Simulation summary

Within r2SCAN-D4//ωB97X-D3(BJ), the gas-phase ion-pair formation e⁻ + WOF4(AsH3) → WOF4⁻ + AsH3⁺ + e⁻ (remark: not checked against measurements) is found to have a thermochemical reaction threshold ΔE(0 K) of 8.00 eV.
Within RPBE, C in place of Si at the MoSi<sub>2</sub>(110) (tetragonal) / TiN(111) (Ti-terminated) coincidence interface (Γ = 1/0.71 atoms/nm², 4:9 interface supercell, twisted by 0.1°, TiN lattice strained 0.9% and 0.6%) (remark: not checked against measurements; an idealized interface, with no sites tried inside the TiN; the solute relaxes over 1 Å off that site) is found to have an impurity segregation energy at the most favourable site with respect to a substitutional lattice site in bulk MoSi<sub>2</sub> (negative = exothermic) of -1.79 eV.
Ag substituting for Al at the Σ5 (210)[001] symmetric tilt grain boundary in L12 Al<sub>3</sub>Sc (solute coverage 0.89 atoms/nm²) was studied in r2SCAN (remark: not checked against measurements), where its most-stable-site segregation energy, bulk Al<sub>3</sub>Sc same-site reference, negative when bound equals -0.59 eV.
an adlayer of CH3C on Mo/N-terminated β-Mo2N(001) (1.08 nm² cell) was studied in r2SCAN+rVV10//rev-vdW-DF2 (remark: not checked against measurements; a forced packing, past saturation), where its mean formation energy per adsorbate at 10.2 per nm², against CH<sub>4</sub>(g) and H<sub>2</sub>(g) equals 2.41 eV.
Within r2SCAN ΔSCF on r2SCAN+rVV10 geometries, a surface O atom (bonded to H and Al, and to Si of the adsorbate; 0.2 Å below the adsorbate-free surface's top heavy atom) beside intact adsorbed SiF2 on amorphous Al2O3 with 7.2 OH per nm² (coverage 0.90 per nm²) (remark: its lab check passed, but had no case like this; one small patch, and a learned potential made the glass; the surface is metastable, as it has a lower form; a bond of the surface opens) is found to have a binding energy E<sub>b</sub> of the oxygen 1s level with respect to the vacuum level of the surface without adsorbates (calibrated to one measured line) of 538.42 eV, an O 1s relative binding energy (substrate line set to zero) of 2.39 eV, an initial-state part of BE(O 1s) − BE(substrate O 1s) of 1.63 eV and a final-state term of ΔE<sub>B</sub>(O 1s) relative to the substrate peak of 0.76 eV.
Within ωB97X-D3(BJ), the gas-phase reaction MoOCl4 + SiH(OSiH3)3 → MoH(OSi(OSiH3)3)Cl4 (second reactant: a molecular model of a hydride; surface modeled: silica) is found to have a Hirshfeld atomic charge on molybdenum in reactant 1 of 0.82 e, a length of the reacting Si–H bond in the second reactant of 1.47 Å, a MBO(Si–H) for the reacting bond in the second reactant of 0.97 and a net atomic charge of the reacting Si in reactant 2 by Hirshfeld partitioning of 0.56 e.
A freestanding 1.15-nm-thick (111)-oriented thin film of cubic Al in Fm-3m (5 monolayers, 300 K, transport along [10-1]) was studied in PBEsol on rescaled r2SCAN geometries (remark: not checked against measurements), where its width-normalised ballistic conductance for a chemical potential shift of -0.2 eV equals 20.4 G₀/nm, its width-normalised ballistic conductance for a chemical potential shift of -0.1 eV equals 20.5 G₀/nm, its width-normalised ballistic conductance for a chemical potential shift of +0.1 eV equals 20.5 G₀/nm and its width-normalised ballistic conductance for a chemical potential shift of +0.2 eV equals 20.8 G₀/nm.
The reaction C4H12NOSi* + H* → C4H13NOSi at a full inhibitor layer of bis(dimethylamino)dimethylsilane (bound by SiMe2(NMe2)2 + H* → SiC4H12N* + C2H7N; 1.7 per nm²) on amorphous HfO2 with 6.7 OH per nm² (1.19 nm² cell) was studied in ωB97M-V//r2SCAN+rVV10 (remark: r2SCAN+rVV10 missed its lab check on layers' densities and losses; one patch of a glass that a learned potential made), where its energy barrier equals 0.95 eV, its reaction energy excluding product desorption equals 0.86 eV, its ΔE<sub>rxn</sub> (separated products) equals 2.68 eV and its product desorption energy equals 1.82 eV.